nickel cobalt ruthenium silicide (Ni2Co3RuSi4) (C2/m) by SevenNet-0 (machine-learned potential) => cell volume per atom 12.2 A^3/atom
SrCuO2 (Cmcm), +2% uniaxial strain along [010], other dimensions held by HSE06 => magnetic moment 0.25 μB per atom
Sc3As2Se (P-3m1), on the lattice of Sc3As2S by LDA => D(E) averaged from about 0.2 eV below to about 0.2 eV above EF 0.287 states/eV per atom
ordered LiSrAs0.75P0.25 (Pm), at 3 GPa by PET-OMat-S (machine-learned potential) => cell volume per atom 21.6 A^3/atom